amorphous InGaZnO4 (cooled at 270 K/ps), In atom (bonded to 5 O; 2.68 Å from the defect) at interstitial H (charge +1; as a hydroxyl; nearest metals Ga at 2.6 Å, Zn at 2.7 Å, In at 2.7 Å, In at 3.0 Å and In at 3.0 Å) by r²SCAN (remark: such values missed their lab check, which had only other elements; a learned potential made the glass; includes a lasting rearrangement of the glass) -> indium-115 quadrupolar coupling C_Q 155 MHz, EFG tensor asymmetry 0.84